Calculated properties

Compound & Space group & Case & Functional & Static frequency of the lowest Γ-point optical phonon at 300 K from SCPH with a machine-learned potential [cm-1] \\
\hline
SnCd4Mg11Te16 & I-42m & temperature: 300 & PET-OMAD, anharmonic (SCPH), static frequency at 300 K, on a structure that the potential relaxed and DFT didn't & 27 \\
Al4In4Cu8Te15S & P1 & temperature: 300 & PET-OMAD, anharmonic (SCPH), static frequency at 300 K, on a structure that the potential relaxed and DFT didn't & 38 \\
Sn15AlCu48 & Fmm2 & temperature: 300 & PET-OMAD, anharmonic (SCPH), static frequency at 300 K, on a structure that the potential relaxed and DFT didn't & 49 \\